Calculated properties

HSE06 gives a Se substitutional in diamond-cubic Ge (charge state q = 0) (remark: rough, as its electronic state depends on the k-points) a distance from Se to Ge (the 4 nearest Ge) of 2.60 Å.